Li3GeSb3Te7 (P3m1) by r²SCAN → volume 30.1 Å³ per atom